compound & system & theory & remark & result \\
\hline
amorphous HfO2 with 6.7 OH per nm² & HfCl4 adsorbed on a full inhibitor layer of 1-hexyne (bound by BuCCH + OH* → C6H9* + H2O; 5.0 per nm²), less one molecule per cell,, 1.19 nm² cell & rev-vdW-DF2//r²SCAN+rVV10 & not checked against measurements; it binds more strongly between the inhibitors; one patch of a glass that a learned potential made & molecular ΔE$_{ads}$ (negative for binding) -0.51 eV \\
clean tungsten (110) surface & reaction C6H18NSi2* → CH2* + C5H16NSi2* at a full inhibitor layer of hexamethyldisilazane (bound by SiMe3(NHSiMe3) → Si2C6H18N* + ½ H2; 2.0 per nm²), 1.48 nm² surface unit cell & transition-state theory on optB88-vdW//r²SCAN+rVV10 & r2SCAN+rVV10 missed its lab check on layers' densities and losses; some of the layer's molecules broke further as it was packed; the products may lie far above their lowest places; with estimated vibrations & log10(k_−1/s⁻¹) for the reverse step at 250 °C 10.8 \\